When SnGeS4 (C2/m) is calculated with r2SCAN+rVV10, the shortest Ge–S distance is 2.42 angstrom and the shortest Sn–S distance is 2.54 angstrom. We ran r2SCAN on Ca2Zn16Al (No. 160) and found that its Zn–Zn nearest-neighbor distance is 2.55 angstrom, its shortest Zn–Al distance is 2.58 angstrom and its shortest Ca–Zn distance is 3.09 angstrom. When AgSeO3 (No. 12) is calculated with r2SCAN+rVV10, the shortest Se–O distance is 1.68 angstrom and the shortest Ag–O distance is 2.12 angstrom. When IrAsSe (No. 29) is calculated with r2SCAN, the shortest As–Se distance is 2.45 angstrom and the shortest Ir–As distance is 2.45 angstrom. When La2RhGe (No. 38) is calculated with r2SCAN, the shortest Rh–Ge distance is 2.67 angstrom, the shortest La–Rh distance is 2.93 angstrom and the shortest La–Ge distance is 3.10 angstrom. When K2LiZnF6 (No. 225) is calculated with r2SCAN, the shortest Zn–F distance is 1.94 angstrom, the shortest Li–F distance is 2.03 angstrom and the shortest K–F distance is 2.81 angstrom. When KBaBiO4 (I4mm) is calculated with r2SCAN, the shortest Bi–O distance is 2.02 angstrom, the shortest Ba–O distance is 2.56 angstrom and the shortest K–O distance is 2.67 angstrom. We ran r2SCAN+rVV10 on Ag3ZrBr8 (No. 166) and found that its shortest Zr–Br distance is 2.64 angstrom and its shortest Ag–Br distance is 2.66 angstrom. We ran r2SCAN on Mg2VCo5B2 (No. 127) and found that its shortest Co–B distance is 2.04 angstrom, its shortest V–Co distance is 2.41 angstrom and its shortest Mg–B distance is 2.49 angstrom. When DyHo2YN4 (No. 10) is calculated with r2SCAN, the shortest Ho–N distance is 2.43 angstrom, the shortest Dy–N distance is 2.44 angstrom and the shortest Y–N distance is 2.44 angstrom. When C7H7Ag2BrO8S (No. 2) is calculated with r2SCAN+rVV10, the shortest H–O distance is 0.97 angstrom, the shortest H–C distance is 1.08 angstrom, the shortest C–O distance is 1.26 angstrom, the C–C nearest-neighbor distance is 1.38 angstrom, the shortest O–S distance is 1.45 angstrom and the shortest C–Br distance is 1.89 angstrom. We ran r2SCAN on Sc12Fe6Ga (No. 204) and found that its Fe–Fe nearest-neighbor distance is 2.15 angstrom, its shortest Sc–Fe distance is 2.55 angstrom and its shortest Sc–Ga distance is 3.15 angstrom.